- NiRhTeO6 (P42nm): r²SCAN+U (remark: without scattering by spins) lattice thermal conductivity along the a axis at 300 K from the Boltzmann transport equation with r2SCAN+U 25.46 W/m-K, lattice thermal conductivity along the b axis at 300 K (BTE, r2SCAN+U) 25.46 W/m-K, r²SCAN+U Boltzmann transport lattice thermal conductivity κ_lat along [001] at 300 K 35.05 W/m-K, largest eigenvalue of κ_lat (r2SCAN+U, phonon BTE, T = 300 K) 35.05 W/m-K, average lattice thermal conductivity of the isotopically pure crystal at 300 K (BTE, r2SCAN+U) 29.44 W/m-K
- Ni6O7 (P-1): r²SCAN+U (remark: without scattering by spins) lattice thermal conductivity along the a axis at 300 K from the Boltzmann transport equation with r2SCAN+U 10.34 W/m-K, lattice thermal conductivity along the b axis at 300 K (BTE, r2SCAN+U) 10.31 W/m-K, r²SCAN+U Boltzmann transport lattice thermal conductivity κ_lat along [001] at 300 K 8.34 W/m-K, largest eigenvalue of κ_lat (r2SCAN+U, phonon BTE, T = 300 K) 10.49 W/m-K, average lattice thermal conductivity of the isotopically pure crystal at 300 K (BTE, r2SCAN+U) 9.83 W/m-K
- WBO3 (P63/m): r²SCAN+U (remark: without scattering by spins) lattice thermal conductivity along the a axis at 300 K from the Boltzmann transport equation with r2SCAN+U 15.27 W/m-K, lattice thermal conductivity along the b axis at 300 K (BTE, r2SCAN+U) 15.27 W/m-K, r²SCAN+U Boltzmann transport lattice thermal conductivity κ_lat along [001] at 300 K 24.86 W/m-K, largest eigenvalue of κ_lat (r2SCAN+U, phonon BTE, T = 300 K) 24.86 W/m-K, average lattice thermal conductivity of the isotopically pure crystal at 300 K (BTE, r2SCAN+U) 18.81 W/m-K
- Zn2VO4 (Imma): r²SCAN+U (remark: without scattering by spins) lattice thermal conductivity along the a axis at 300 K from the Boltzmann transport equation with r2SCAN+U 8.67 W/m-K, lattice thermal conductivity along the b axis at 300 K (BTE, r2SCAN+U) 6.08 W/m-K, r²SCAN+U Boltzmann transport lattice thermal conductivity κ_lat along [001] at 300 K 5.78 W/m-K, largest eigenvalue of κ_lat (r2SCAN+U, phonon BTE, T = 300 K) 8.67 W/m-K, average lattice thermal conductivity of the isotopically pure crystal at 300 K (BTE, r2SCAN+U) 6.90 W/m-K
- Ca3Cu2O5 (Immm): r²SCAN+U (remark: without scattering by spins) lattice thermal conductivity along the a axis at 300 K from the Boltzmann transport equation with r2SCAN+U 7.46 W/m-K, lattice thermal conductivity along the b axis at 300 K (BTE, r2SCAN+U) 8.65 W/m-K, r²SCAN+U Boltzmann transport lattice thermal conductivity κ_lat along [001] at 300 K 6.01 W/m-K, largest eigenvalue of κ_lat (r2SCAN+U, phonon BTE, T = 300 K) 8.65 W/m-K, average lattice thermal conductivity of the isotopically pure crystal at 300 K (BTE, r2SCAN+U) 7.45 W/m-K
- Ca2CuNi2V3O12 (C2/c): r²SCAN+U (remark: without scattering by spins) lattice thermal conductivity along the a axis at 300 K from the Boltzmann transport equation with r2SCAN+U 2.18 W/m-K, lattice thermal conductivity along the b axis at 300 K (BTE, r2SCAN+U) 1.85 W/m-K, r²SCAN+U Boltzmann transport lattice thermal conductivity κ_lat along [001] at 300 K 1.95 W/m-K, largest eigenvalue of κ_lat (r2SCAN+U, phonon BTE, T = 300 K) 2.33 W/m-K, average lattice thermal conductivity of the isotopically pure crystal at 300 K (BTE, r2SCAN+U) 2.00 W/m-K
- La2Ni2O5 (C2/c): r²SCAN+U (remark: without scattering by spins) lattice thermal conductivity along the a axis at 300 K from the Boltzmann transport equation with r2SCAN+U 3.36 W/m-K, lattice thermal conductivity along the b axis at 300 K (BTE, r2SCAN+U) 2.44 W/m-K, r²SCAN+U Boltzmann transport lattice thermal conductivity κ_lat along [001] at 300 K 2.99 W/m-K, largest eigenvalue of κ_lat (r2SCAN+U, phonon BTE, T = 300 K) 3.39 W/m-K, average lattice thermal conductivity of the isotopically pure crystal at 300 K (BTE, r2SCAN+U) 2.94 W/m-K
- NiPtO3 (Pna21): r²SCAN+U (remark: without scattering by spins) lattice thermal conductivity along the a axis at 300 K from the Boltzmann transport equation with r2SCAN+U 29.03 W/m-K, lattice thermal conductivity along the b axis at 300 K (BTE, r2SCAN+U) 27.69 W/m-K, r²SCAN+U Boltzmann transport lattice thermal conductivity κ_lat along [001] at 300 K 25.43 W/m-K, largest eigenvalue of κ_lat (r2SCAN+U, phonon BTE, T = 300 K) 29.03 W/m-K, average lattice thermal conductivity of the isotopically pure crystal at 300 K (BTE, r2SCAN+U) 27.77 W/m-K